HISS gives the (001) facet of InMgSr3 (space group Cmcm) (11.5 Å film) a work function of 2.9 eV.

r²SCAN gives the (11-20) facet of Cu3NiCo3 (space group R3m) (6.2 Å film) a work function of 4.4 eV.

LDA predicts that the (101) facet of In4Sc4Y5 (space group I4/m) (8.8 Å film) has a work function of 3.5 eV.

HSE predicts that a (10-11)-oriented film of Ni7Nb6 (about 8 Å thick, with Zr for the outermost Nb) has a work function of 3.8 eV.

LDA predicts that the (110) surface of VNi (space group P4/mmm) (7.0 Å film) has a work function of 4.6 eV.

GGA-PBEsol gives the (10-10) facet of Al2Rh (space group P-62m) (6.1 Å film) a work function of 4.6 eV.

LDA gives a (001)-oriented film of Mo2Ta5 (about 14 Å thick ({310} on the underlying cubic axes), with V for the outermost Ta) a work function of 3.6 eV.

r²SCAN predicts that the (010) facet of Al4Ba3 (space group Immm) (12.7 Å film) has a work function of 2.7 eV.

HSE gives the (110) facet of L21 AlTiZr2 (4.8 Å film) a work function of 3.7 eV.

GGA-PBEsol gives a (110)-oriented film of Ni4PtFeMn4 (about 9 Å thick (on the ordered crystal's own axes)) a work function of 4.0 eV.

GGA-PBEsol predicts that the (100) facet of PtHfSr (space group P4/nmm) (4.7 Å film) has a work function of 2.5 eV.

r2SCAN-L gives the (110) facet of TaO (space group Pm-3m) (9.9 Å film) a work function of 3.6 eV.

TM gives a (010)-oriented film of Sn2In3Mg (about 14 Å thick (on the ordered crystal's own axes)) a work function of 4.1 eV.

r²SCAN predicts that the (100) facet of RhIr2Cr (space group I-4m2) (7.5 Å film) has a work function of 5.0 eV.

r2SCAN+D3(BJ) gives a freestanding sheet of SnTaZr2Se8 (space group Pm) (1 layer) a work function of 5.4 eV.

HSEsol predicts that the (010) surface of Sc6SiSe3S2 (space group C2/m) (5.6 Å film) has a work function of 2.9 eV.

HISS predicts that a (110)-oriented film of Pt2RhTi3 (about 8 Å thick ({110} on the underlying tetragonal axes), with Ni for the outermost Pt) has a work function of 4.1 eV.

HSE gives the (101) surface of W3MoCr2 (space group P4/mmm) (11.6 Å film) a work function of 4.2 eV.

HSE predicts that a (100) film of SrMg2Ir2 (about 11 Å thick (on the ordered crystal's own axes), with Rh for the outermost Ir) has a work function of 3.8 eV.

GGA-PBEsol predicts that the (010) facet of Sn2Zn2Sr3 (space group Immm) (12.0 Å film) has a work function of 3.4 eV.

vdW-DF2 predicts that the (110) facet of BiAuCa2 (space group Fm-3m) (7.9 Å film) (remark: doubtful) has a work function of 3.6 eV.

r²SCAN predicts that a (101)-oriented film of Zn3HfMg2 (about 12 Å thick ({310} on the underlying cubic axes), with In for the outermost Mg) has a work function of 4.4 eV.

GGA-PBEsol gives the (110) surface of HfPdZn2 (space group F-43m) (4.4 Å film) a work function of 4.4 eV.

GGA-PBEsol predicts that the (001) surface of Sr2Pd (space group Pnma) (9.6 Å film) has a work function of 2.4 eV.

r2SCAN+D3(BJ)-ATM+SOC predicts that the (110) facet of NbHf2CN2 (space group I4mm) (6.7 Å film) has a work function of 2.7 eV.

r²SCAN predicts that the (001) surface of Sr3Rh4Zn2 (space group C2/m) (8.3 Å film) has a work function of 2.8 eV.

HSE03 predicts that the (100) facet of Ga2IrRuSr (space group I-4m2) (6.4 Å film) has a work function of 3.9 eV.

r2SCAN+D3(BJ)-ATM gives the (110) surface of Ti3InAl2 (space group P4/mmm) (8.1 Å film) a work function of 4.1 eV.

LDA gives the (010) facet of MoW2 (space group Cmcm) (13.3 Å film) a work function of 5.2 eV.

r²SCAN gives the (100) surface of CuAl11 (space group C2/m) (21.7 Å film) a work function of 4.1 eV.

HSE gives the (010) facet of CuAl (space group P21/m) (10.0 Å film) a work function of 4.7 eV.

r²SCAN gives a (001)-oriented film of La4GeSb (about 9 Å thick (on the ordered crystal's own axes), with P for the outermost Sb) a work function of 3.0 eV.